We ran r2SCAN with HSE06 band edges on the hydrogen interstitial in KSi2P3 in C2/c (growth conditions most conducive to defect formation) and found that its E_f(q = +1, E_F = E_VBM) is -0.25 eV, its E_f(q = 0, E_F = E_VBM) is 1.39 eV and its E_f(q = -1, E_F = E_VBM) is 3.14 eV.
When Ga on In's site in InGaAs2 in I-42d (in the growth that favours it most) is calculated with r2SCAN+rVV10 with HSE06 band edges, the E_f(q = 0, E_F = E_VBM) is 0.09 eV.